{"compound": "(0 1 0) ordered Hf0.5Zr0.5O2 surface", "space_group": "P21/c", "system": "9.8 Å film", "method": "PBE0@PBE", "ionization potential [eV]": 9.2}
{"compound": "SrCa2F6", "space_group": "I4/mmm", "system": "(100) surface, 5.9 Å film", "method": "PBE+D3(BJ)", "ionization potential [eV]": 6.3}
{"compound": "(0 0 1) AlScO3 perovskite surface", "system": "5.0 Å film", "method": "DFT-r2SCAN", "ionization potential [eV]": 6.3}
{"compound": "(11-20) Al2GaN3 surface", "space_group": "P3m1", "system": "9.4 Å film", "method": "HSE06@PBE", "ionization potential [eV]": 6.6}